{"compound": "monoclinic TcRhSi₂", "space_group": "P2₁, monoclinic", "method": "the RPA on formation and cohesion (on PBEsol's orbitals)", "RPA-calculated E_form [eV per atom]": -0.62, "RPA cohesive energy [eV per atom]": 5.85}